[RPBE ΔSCF on r2SCAN+rVV10 geometries] pristine tungsten (110) substrate, surface W atom (bonded to 10 W, and to 2 C of the adsorbate; 0.1 Å below the adsorbate-free surface's top heavy atom) beside intact adsorbed hexafluorobutadiene, surface coverage 0.88 nm⁻² (remark: its lab check passed, but had no case like this; at best metastable, as a reacted form is lower): W 4f7/2 binding energy (referenced to the Fermi level, calibrated to one measured line) = 30.80 eV, ΔE_B(W 4f7/2) relative to the substrate line = -0.59 eV